Relaxed structures from a DFT study of these cases:
- bulk wurtzite AlN; stress-free
- bulk fluorite-type NiSi2; stress-free
- a shorted capacitor of wurtzite AlN (0001) between Ni-ended NiSi2(001) electrodes; 8 cation planes thick, fluorite-type NiSi2 strained to fit the film, abrupt single-domain model

They can include metastable forms, forms that only their symmetry keeps from distorting, and reference structures, such as a clean host or a free molecule. Many lattices were held, and may come from another functional. Learned potentials proposed many of the starting structures, and made any amorphous part.

A periodic stack of film and electrode (72 Al, 71 N, 20 Ni and 30 Si atoms), relaxed in r2SCAN+rVV10 with its third lattice vector free:
193
Lattice="0 5.3705 0 -13.953 2.6853 0 -4.3992 1.758 28.9938" pbc="T T T"
Al -4.519 2.672 0.006
Al -2.955 5.325 0.036
Al -13.905 2.686 0.053
Al -6.106 5.368 0.076
N -12.298 5.361 1.789
N -9.217 5.382 1.81
N -10.764 2.656 1.862
N -7.635 2.68 1.873
N -4.553 2.658 1.902
N -1.447 2.677 1.871
N -6.09 5.346 1.939
N -3.002 5.354 1.933
N -13.851 8.035 1.919
Al -12.297 3.576 2.433
Al -9.2 3.581 2.396
Al -13.846 6.239 2.447
Al -10.758 6.244 2.429
Al -7.667 6.259 2.439
Al -1.451 0.89 2.471
Al -6.099 3.552 2.491
Al -2.995 3.56 2.475
Al -4.544 6.248 2.504
N -12.296 3.576 4.336
N -9.203 3.572 4.318
N -13.843 6.244 4.35
N -10.757 6.249 4.333
N -7.66 6.251 4.346
N -1.446 0.883 4.371
N -6.099 3.561 4.381
N -2.998 3.56 4.376
N -4.551 6.252 4.392
Al -10.747 2.673 4.91
Al -7.662 2.671 4.926
Al -1.442 2.671 4.943
Al -12.297 5.356 4.935
Al -9.207 5.354 4.921
Al -6.111 5.357 4.941
Al -2.995 5.354 4.947
Al -13.842 8.041 4.923
Al -4.549 2.672 4.961
N -10.748 2.669 6.819
N -7.657 2.671 6.831
N -1.443 2.672 6.842
N -12.297 5.355 6.834
N -9.203 5.354 6.826
N -6.106 5.357 6.843
N -2.996 5.355 6.847
N -13.844 8.04 6.83
N -4.55 2.673 6.855
Al -1.443 0.88 7.414
Al -12.295 3.565 7.411
Al -9.204 3.567 7.413
Al -6.106 3.565 7.419
Al -2.995 3.565 7.422
Al -4.551 6.249 7.419
Al -13.846 6.251 7.417
Al -10.748 6.252 7.411
Al -7.656 6.252 7.415
N -1.443 0.88 9.316
N -12.295 3.565 9.316
N -9.201 3.566 9.317
N -6.104 3.563 9.323
N -2.996 3.564 9.321
N -13.845 6.249 9.32
N -4.55 6.25 9.319
N -10.747 6.252 9.316
N -7.654 6.252 9.319
Al -10.748 2.669 9.901
Al -7.654 2.67 9.904
Al -4.549 2.67 9.898
Al -15.398 5.356 9.897
Al -12.294 5.355 9.9
Al -9.2 5.354 9.903
Al -6.101 5.355 9.897
Al -2.997 5.356 9.892
Al -13.847 8.041 9.893
N -10.748 2.666 11.804
N -7.656 2.668 11.811
N -4.548 2.672 11.802
N -15.4 5.357 11.799
N -12.29 5.354 11.806
N -9.197 5.351 11.807
N -6.098 5.356 11.796
N -2.998 5.357 11.788
N -13.849 8.042 11.792
Al -15.403 3.563 12.368
Al -12.3 3.558 12.377
Al -9.206 3.564 12.396
Al -6.101 3.567 12.376
Al -2.998 3.574 12.376
Al -7.645 6.245 12.385
Al -4.545 6.248 12.373
Al -13.846 6.252 12.368
Al -10.739 6.251 12.392
N -15.407 3.562 14.264
N -12.308 3.552 14.275
N -9.218 3.565 14.307
N -6.105 3.565 14.274
N -2.997 3.584 14.281
N -13.842 6.249 14.265
N -7.637 6.24 14.285
N -4.542 6.247 14.271
N -10.726 6.251 14.303
Al -7.653 2.664 14.848
Al -4.55 2.667 14.835
Al -12.292 5.346 14.832
Al -15.397 5.352 14.828
Al -10.773 2.668 14.889
Al -9.172 5.354 14.891
Al -6.08 5.351 14.872
Al -2.998 5.374 14.883
Al -13.866 8.036 14.857
N -7.669 2.672 16.732
N -4.541 2.682 16.721
N -15.403 5.366 16.712
N -12.276 5.351 16.711
N -10.802 2.673 16.821
N -6.057 5.349 16.774
N -9.145 5.359 16.82
N -2.998 5.407 16.81
N -13.891 8.035 16.755
Al -2.994 3.561 17.267
Al -10.743 6.198 17.343
Al -13.826 6.257 17.34
Al -9.208 3.519 17.363
Al -15.364 3.622 17.436
Al -12.432 3.628 17.406
Al -6.11 3.568 17.368
Al -7.518 6.315 17.423
Al -4.585 6.312 17.445
Ni -8.786 5.142 19.031
Ni -3.015 5.14 19.01
Ni -11.177 7.785 19.016
Ni -14.118 5.033 19.311
Ni -5.861 2.35 19.363
Si -12.683 6.493 20.126
Si -15.62 3.734 20.241
Si -12.63 3.677 20.176
Si -7.303 3.826 20.176
Si -4.37 3.788 20.18
Si -7.36 6.379 20.225
Si -15.599 6.47 20.162
Si -9.965 3.764 20.273
Si -4.33 6.428 20.272
Si -10.006 6.456 20.337
Ni -5.84 5.13 21.527
Ni -14.145 7.784 21.496
Ni -8.609 2.441 21.617
Ni -11.391 5.098 21.568
Ni -16.934 5.165 21.581
Si -12.785 6.42 22.847
Si -12.813 3.743 22.86
Si -15.554 3.785 22.92
Si -10.047 3.754 22.895
Si -7.17 3.755 22.872
Si -4.43 3.786 22.856
Si -15.473 6.427 22.878
Si -4.394 6.46 22.932
Si -9.978 6.451 22.983
Si -7.205 6.45 22.994
Ni -5.774 2.467 24.13
Ni -8.587 5.028 24.13
Ni -16.925 7.731 24.058
Ni -11.512 7.787 24.126
Ni -14.088 5.082 24.159
Si -10.067 3.79 25.35
Si -4.185 3.612 25.424
Si -15.498 6.582 25.44
Si -7.308 3.599 25.452
Si -12.476 6.149 25.46
Si -13.351 8.701 25.595
Ni -7.898 5.584 26.508
Ni -5.696 2.367 26.568
Ni -14.158 5.164 26.616
Si -4.41 5.766 26.592
Ni -11.413 7.79 26.557
Si -16.545 4.749 26.733
Si -10.302 5.67 26.686
Si -8.906 7.614 26.736
Ni -15.175 8.176 27.059
N -16.749 5.297 28.439
N -10.488 5.328 28.427
N -7.427 5.34 28.438
N -4.344 5.345 28.366
N -11.982 8.009 28.448
N -8.917 2.623 28.474
N -5.856 2.627 28.492
N -13.599 5.319 28.498
Al -16.683 7.14 28.838
Al -13.573 7.13 28.84
Al -12.061 4.414 28.949
Al -5.898 4.414 28.93
Al -15.133 4.418 28.964
